Simulation summary

Conduction electrons in CaLaCuSe2S (#63) was studied in HSE06 + SOC, where its 600 K Seebeck coefficient when doped to 1e+18 carriers per cubic centimeter equals -542 uV/K, its 600 K Seebeck coefficient when doped to 1e+19 carriers per cubic centimeter equals -345 uV/K, its 600 K Seebeck coefficient when doped to 1e+20 carriers per cubic centimeter equals -160 uV/K and its 600 K Seebeck coefficient when doped to 1e+21 carriers per cubic centimeter equals -46 uV/K.

P-type conduction in Ca2NbN3 (#15) was studied in HSE06 + SOC, where its 600 K Seebeck coefficient when doped to 1e+18 carriers per cubic centimeter equals 544 uV/K, its 600 K Seebeck coefficient when doped to 1e+19 carriers per cubic centimeter equals 347 uV/K, its 600 K Seebeck coefficient when doped to 1e+20 carriers per cubic centimeter equals 166 uV/K and its 600 K Seebeck coefficient when doped to 1e+21 carriers per cubic centimeter equals 48 uV/K.